{"formula": "a-InGaZnO4 (cooling rate 270 K/ps)", "case": "In atom (neighbours O at 2.04, 2.12, 2.16, 2.20, 2.27 and 2.36 Å; nearest metal Ga at 3.11 Å), defect-free, melt-quenched sample 5", "xc": "r²SCAN", "remark": "not checked against measurements; a learned potential made the glass", "initial-state In 1s core-level shift (CLS) from the mean In binding energy in the defect-free film [eV]": -0.22}
{"formula": "amorphous SiO2 with 4.1 OH groups/nm²", "case": "C atom (in C3H8ClOSi; bonded to 3 H and C) of the adsorbed product of the step O-Si(nPr)Cl2* + H2O → O-Si(nPr)Cl(OH)* + HCl (earlier: Si(nPr)Cl3 binds at O-H and loses Cl as HCl), adsorption density 0.69 nm⁻²", "xc": "r2SCAN+rVV10", "remark": "one small patch, and a learned potential made the glass; the surface is metastable, as it has a lower form; the product may have lower forms", "C–H bond length [Å]": 1.09, "bond length d(C-C) [Å]": 1.52, "vertical distance above the highest heavy atom of the adsorbate-free surface [Å]": 2.5}